| Compound | Space group | System | measured | Theory | Remark | Result |
|---|---|---|---|---|---|---|
| Pd2Sn2Se5S | Cm | - | - | DFT-LDA | doubtful: it includes the strain energy of another functional's geometry | alloy formation enthalpy from the C2/m parent compounds PdSnSe3 and PdSnS3 -1.419 meV atom⁻¹ |
| Ge3Si2C | I-4m2 | - | - | BEEF-vdW | without LO-TO splitting | highest optical phonon frequency at Γ 526 cm^-1 |
| monoclinic NbO4Y | P2/c, monoclinic | - | - | DFT (r2SCAN) | - | ΔHf -3.52 eV atom⁻¹ |
| Ti2ZnGe3 | Amm2 | -1% biaxial strain in the (100) plane | - | DFT (r2SCAN) | - | lowest ω_opt(Γ) (< 0 if imaginary) 92.90 cm^-1 |
| tetragonal CaCu2Mg2 | I4/mmm, tetragonal | - | - | MACE-MPA-0 (machine-learned potential) | - | ΔHf -0.10 eV atom⁻¹ |
| monoclinic CdS3Zn2 | Cc, monoclinic | - | - | MS-B86bl | doubtful: it includes the strain energy of another functional's geometry | ΔHf -0.66 eV atom⁻¹ |
| tetragonal Cu3Ir | I4/mmm, tetragonal | - | - | DFT (PBEsol) | - | Debye temperature from elastic constants 319.5 K |
| YTi2Ru3 | P4/mmm | - | - | DFT (r2SCAN) | - | ΔHf -0.63 eV atom⁻¹ |
| CdRuPdIn | F-43m | - | - | DFT (PBEsol) | - | incompressibility 161 GPa |
| hexagonal B2BaPt3 | P6/mmm, hexagonal | - | - | DFT (PBEsol) | - | ΔHf -0.42 eV atom⁻¹ |
| hexagonal MoPt6Ta | P-6m2, hexagonal | - | - | SCAN | - | electronic density of states near the Fermi level (within about 0.2 eV) 0.518 states/eV per atom |
| tetragonal CdO2Zn | P4/mmm, tetragonal | +3.6% uniaxial deformation along [001], cell otherwise fixed | - | PBEsol+U | - | lowest ω_opt(Γ) (< 0 if imaginary) -216.1 cm^-1 |
| monoclinic CuO2Rh | C2/m, monoclinic | - | - | DFT (PBEsol) | - | incompressibility 187 GPa |
| tetragonal EuIO4Sc2 | P4/mmm, tetragonal | - | - | DFT (PBEsol) | - | ρ 5.623 g/cc; average distance from each atom to its closest neighbor 2.263 angstrom; lattice parameter along the a axis 3.788 angstrom; unit cell dimension c 8.907 angstrom; average nearest-neighbor distance at the 4-coordinate Sc site 2.035 angstrom |
| cubic AlNb6Re | Pm-3, cubic | - | - | PET-MAD-S 1.6 (machine-learned potential) | - | lowest ω_opt(Γ) (< 0 if imaginary) 97.86 cm^-1 |
| orthorhombic RhTa | Cmcm, orthorhombic | - | RhTa (phase not stated): band gap 0 eV (a metal, no gap) | DFT (PBEsol) | - | calculated VBM–CBM gap 0.00 eV |
| rhombohedral AgSSeY | R3m, rhombohedral | - | - | hybrid DFT (HSE06) | - | ΔHf -1.46 eV atom⁻¹ |
| cubic AlGeNi | F-43m, cubic | P = 12 GPa | - | hybrid DFT (HSE06) | - | lowest ω_opt(Γ) (< 0 if imaginary) 246.6 cm^-1 |
| monoclinic BrClH2Na4O2 | Pm, monoclinic | under uniaxial strain of -2% in the [010] direction | - | PET-OMat-S (machine-learned potential) | - | energy difference ΔE with respect to the unstrained lattice 1.235 meV atom⁻¹; longitudinal stress in uniaxial tension (+) or compression (−) -1.192 GPa |
| monoclinic B4Nb3W | Cm, monoclinic | - | - | r2SCAN+SOC | - | volume 11.1 Å^3/atom |
| cubic CdH6IrNa | F-43m, cubic | P = 7.5 GPa | - | hybrid DFT (HSE06) | - | lowest ω_opt(Γ) (< 0 if imaginary) 98.67 cm^-1 |
| NiPtH6 | R-3 | - | - | DFT (r2SCAN) | - | calculated VBM–CBM gap 0.00 eV |
| rhombohedral Al2As4Ga3P | R3m, rhombohedral | under uniaxial strain of -2.4% in the [11-20] direction | - | hybrid DFT (HSE06) | - | lowest ω_opt(Γ) (< 0 if imaginary) 48.23 cm^-1 |
| HfNbMn2 | P4/mmm | - | - | r2SCAN+rVV10 | - | electronic density of states near the Fermi level (within about 0.2 eV) 0.593 states/eV per atom; mean Fermi speed 4.589 10⁵ m/s; spin polarization around the Fermi energy -51.90 %; maximum atom-resolved spin moment 0.578 μ_B |
| tetragonal CsMgSb | P4/nmm, tetragonal | - | - | mBEEF | - | me* 0.30 m_e |
| trigonal CHf6NO | P312, trigonal | under uniaxial strain of -4.5% in the [1-100] direction | - | DFT (PBEsol) | - | lowest ω_opt(Γ) (< 0 if imaginary) 85.95 cm^-1 |
| TiNiSi2 | P4/nmm | - | - | DFT (r2SCAN) | - | volume 13.3 Å^3/atom |
| Hf5Pd | P4/mmm | - | - | DFT (PBEsol) | - | electronic density of states near the Fermi level (within about 0.2 eV) 1.008 states/eV per atom |
| trigonal AlNi2Ru3 | P3m1, trigonal | - | - | hybrid DFT (HSE06) | - | modulus of rigidity (Hill average) 122.8 GPa; VRH Young's modulus 316.6 GPa; second-order elastic constant C11 436.4 GPa; second-order elastic constant C12 160.8 GPa; second-order elastic constant C13 151.6 GPa; second-order elastic constant C33 449.9 GPa |
| tetragonal CSi2 | I-4m2, tetragonal | - | - | DFT (r2SCAN) | - | second-order elastic constant C33 279.7 GPa; second-order elastic constant C44 144.7 GPa; Poisson's ratio (Voigt–Reuss–Hill average) 0.230; empirical-model Hv 15.51 GPa; polycrystalline P-wave velocity 10.06 km/s; transverse wave speed cT in a polycrystalline solid 5.955 km/s |
| cubic AlO6Sr2Zr | Fm-3m, cubic | - | - | DFT (PBEsol) | - | electronic density of states near the Fermi level (within about 0.2 eV) 0.460 states/eV per atom; modulus of rigidity (Hill average) 87.18 GPa; VRH Young's modulus 221.7 GPa; second-order elastic constant C11 298.4 GPa; second-order elastic constant C12 93.43 GPa; second-order elastic constant C44 78.24 GPa |
| tetragonal NiPd2Ti | P4/mmm, tetragonal | - | - | DFT (r2SCAN) | - | lattice parameter along the a axis 3.822 angstrom; unit cell dimension c 3.747 angstrom; ρ 9.691 g/cc; average distance from each atom to its closest neighbor 2.676 angstrom; shortest Ni–neighbor distance in the first coordination shell 2.676 angstrom; first-shell Ni bond distance (max.) 2.702 angstrom |